According to PBE0-D3(BJ)//ωB97X-D3(BJ), the gas-phase ion-pair formation e⁻ + RhCp(CO) → Rh(CO)⁺ + Cp⁻ + e⁻ (remark: not checked against measurements; a ground state's spin is unsure) has a reaction threshold energy from thermochemistry at 0 K of 8.97 eV.
At the ωB97M-V//ωB97X-D3(BJ) level, the gas-phase DEA channel TiCl3(NC4H8) + e⁻ → TiCl3 + NC4H8⁻ (ligand: pyrrolidino) (remark: not checked against measurements) shows a reaction threshold energy from thermochemistry at 0 K of 2.40 eV.